Calculated properties

PET-MAD-S 1.6 (machine-learned potential) run on Sr3STe2 (I4/mmm) finished: G_Hill = 24.94 GPa, E_Hill = 61.53 GPa, C11 = 69.89 GPa, C12 = 31.08 GPa, C13 = 13.21 GPa, C33 = 91.84 GPa
PET-OMAD-S (machine-learned potential) run on Ni₂WCu intermetallic (P4/mmm, tetragonal) finished: G_Hill = 84.35 GPa, E_Hill = 223.4 GPa, C11 = 339.8 GPa, C12 = 148.6 GPa, C13 = 175.1 GPa, C33 = 245.5 GPa
HSE12s run on Ba₂Bi₂O₂TeS₂ (C2/m, monoclinic) finished: G_Hill = 18.88 GPa, E_Hill = 46.45 GPa, maximum zone-centre phonon frequency ω_max of the modelled cell = 592.8 cm^-1, Poisson's ratio (Voigt–Reuss–Hill average) = 0.230, polycrystalline longitudinal sound velocity = 2.961 km s⁻¹, S-wave velocity of the polycrystalline material = 1.754 km s⁻¹
rVV10 run on HfSnSSe₃ (Cm, monoclinic) (remark: doubtful: it relaxed to a cell whose proportions differ from the given one's by over 8%) finished: G_Hill = 19.34 GPa, E_Hill = 48.98 GPa, C11 = 109.7 GPa, C12 = 26.76 GPa, C13 = 12.58 GPa
MACE-MPA-0 (machine-learned potential) run on copper cadmium gallium telluride (CuCdGaTe₃) (Cm, monoclinic) finished: G_Hill = 17.26 GPa, E_Hill = 45.53 GPa, Poisson's ratio (Voigt–Reuss–Hill average) = 0.319, polycrystalline longitudinal sound velocity = 3.401 km s⁻¹, S-wave velocity of the polycrystalline material = 1.754 km s⁻¹, ΘD (elastic) = 186.2 K
PET-OMat-S (machine-learned potential) run on MgCdSeTe (R3m) finished: G_Hill = 13.82 GPa, E_Hill = 37.02 GPa, C11 = 61.69 GPa, C12 = 29.53 GPa, C13 = 24.85 GPa, C33 = 63.45 GPa
PET-OMAD-S+D3(BJ) (machine-learned potential) run on AlPS₂Se₂ (C2, monoclinic) (remark: doubtful: it relaxed to a cell whose proportions differ from the given one's by over 8%) finished: G_Hill = 14.95 GPa, E_Hill = 37.63 GPa, Poisson's ratio (Voigt–Reuss–Hill average) = 0.259, polycrystalline longitudinal sound velocity = 3.605 km s⁻¹, S-wave velocity of the polycrystalline material = 2.056 km s⁻¹, ΘD (elastic) = 243.1 K
PET-OMAD-S (machine-learned potential) run on Ba₆SrCa₂Zn₃ intermetallic (Cmm2, orthorhombic) finished: G_Hill = 10.14 GPa, E_Hill = 24.30 GPa, maximum zone-centre phonon frequency ω_max of the modelled cell = 137.3 cm^-1, enthalpy of mixing ΔH_mix from the P4mm end members Ba₂SrZn and Ba₂CaZn = 1.776 meV per atom, Poisson's ratio (Voigt–Reuss–Hill average) = 0.199, polycrystalline longitudinal sound velocity = 2.576 km s⁻¹
SevenNet-0 (machine-learned potential) run on Hf2Mo2C3 (I4/mmm) finished: G_Hill = 86.43 GPa, E_Hill = 230.0 GPa, C11 = 460.4 GPa, C12 = 107.0 GPa, C13 = 144.6 GPa, C33 = 336.0 GPa
GFN1-xTB (tight binding) run on Ga5PAs4 (I-4m2) finished: G_Hill = 30.75 GPa, E_Hill = 78.50 GPa, C11 = 104.2 GPa, C12 = 27.04 GPa, C13 = 43.97 GPa, C33 = 87.65 GPa
PET-MAD-S 1.6+D3(BJ) (machine-learned potential) run on Cu2In2SeSTe2 (C2) finished: G_Hill = 20.26 GPa, E_Hill = 54.39 GPa, maximum zone-centre phonon frequency ω_max of the modelled cell = 283.9 cm^-1, Poisson's ratio (Voigt–Reuss–Hill average) = 0.343, polycrystalline longitudinal sound velocity = 3.818 km s⁻¹, S-wave velocity of the polycrystalline material = 1.869 km s⁻¹
SevenNet-0 (machine-learned potential) run on K2PdS2 (Cmc21) finished: G_Hill = 11.95 GPa, E_Hill = 31.99 GPa, Poisson's ratio (Voigt–Reuss–Hill average) = 0.338, polycrystalline longitudinal sound velocity = 3.879 km s⁻¹, S-wave velocity of the polycrystalline material = 1.918 km s⁻¹, ΘD (elastic) = 218.0 K
MACE-MPA-0 (machine-learned potential) run on SrSbO₂Cl (Cmcm, orthorhombic) finished: G_Hill = 24.79 GPa, E_Hill = 63.08 GPa, Poisson's ratio (Voigt–Reuss–Hill average) = 0.272, polycrystalline longitudinal sound velocity = 4.105 km s⁻¹, S-wave velocity of the polycrystalline material = 2.297 km s⁻¹, ΘD (elastic) = 282.5 K
PET-OMat-S (machine-learned potential) run on ZrTiNSe (R3m) finished: G_Hill = 86.92 GPa, E_Hill = 218.8 GPa, C11 = 247.6 GPa, C12 = 80.07 GPa, C13 = 110.3 GPa, C33 = 270.1 GPa
AM05 run on sodium gold telluride (NaAuTe) (F4̄3m, cubic) finished: G_Hill = 15.54 GPa, E_Hill = 42.04 GPa, C11 = 59.97 GPa, C12 = 41.52 GPa, C44 = 22.04 GPa, Poisson's ratio (Voigt–Reuss–Hill average) = 0.353
PET-OMat-S (machine-learned potential) run on indium aluminum antimonide (In₄AlSb₅) (I4̄, tetragonal) finished: G_Hill = 19.03 GPa, E_Hill = 49.08 GPa, C11 = 59.72 GPa, C12 = 25.85 GPa, C13 = 30.93 GPa, C33 = 55.13 GPa